gas-phase reaction Ru(C2H5)Cp(CO)2 + Si(OH)3(Si(OH)3) → Ru(Si(OH)3)Cp(CO)2 + Si(OH)3(CH2CH3), second reactant: a molecular model of an oxygen vacancy, which is an Si-Si bond; surface modeled: silica
functional: ωB97X-D3(BJ)
new Ru–Si bond length in the first product: 2.33 Å
Mayer bond order (MBO) of the newly formed Ru–Si bond in the first product: 0.89
Hirshfeld partial charge on the Ru atom of the first product: 0.25 e
d(Si–C) of the new bond in the second product: 1.85 Å
Mayer bond order (MBO) of the newly formed Si–C bond in the second product: 1.10
q_Hirshfeld(Si) in product 2: 0.52 e